Computed values

CuAu-ordered GaAlN2 (P-4m2, #115) ([100], [001] shear strain component = +2.25%) was studied in PBEsol, where its theoretical Eg (direct) equals 2.738 eV. HfZr2SiO8 (I-42m) (at 10 GPa) was studied in HSE06, where its theoretical Eg (direct) equals 6.301 eV.